Computed values

Within r²SCAN+rVV10, a surface Ge atom (bonded to 3 Ge, and to Si of the adsorbate; 0.5 Å below the adsorbate-free surface's top heavy atom) beside reacted SiH2I2 (split into H2ISi (on Ge) and I (on Ge)) on Ge(100)-p(2×2) (clean, buckled dimers) (coverage 0.78 per nm²) (remark: other products may be lower) is found to have a shortest bond length Ge-Ge of 2.45 Å, a longest bond length Ge-Ge of 2.52 Å and a bond length Ge-Si (to the adsorbate) of 2.38 Å.